Simulation summary

compound  space group  method  result
Ca6AgIn  I4/mmm  DFT (r2SCAN)  unscreened plasma energy of the conduction electrons 3.59 eV; minimum principal-axis bare plasma energy ħω_p,min 3.50 eV; energy of the lowest-lying plasmon 9.56 eV; quasi-static Q_LSPR (−ε1/ε2) at 633 nm 2.1; solar absorptance αs (opaque) 28 %; visible light transmission (VLT) through a 10 nm film 64 %
BaRh3B2  P6/mmm  DFT (r2SCAN)  E_form -0.48 eV/atom